Simulation summary

Formula; Space group; System; Method; Remark; Result
BaCaAuGa; R3m; on the lattice of BaCaIrGa; r2SCAN+SOC; -; density of states within about 0.2 eV of the Fermi level 0.803 states/eV per atom
SrAg2PbS4; I-42m; -1.5% uniaxial strain along [100]; DFT (r2SCAN); -; "density of states within about 0.2 eV of the Fermi level 0.549 states/eV per atom; energy relative to the unstrained cell 1.372 meV/atom; uniaxial stress, positive in tension -1.265 GPa"
K₃BiSe₄; Cmmm; -; DFT (r2SCAN); doubtful; density of states within about 0.2 eV of the Fermi level 0.641 states/eV per atom
SrPdAg4; P-6m2; -; optB88-vdW; -; density of states within about 0.2 eV of the Fermi level 0.277 states/eV per atom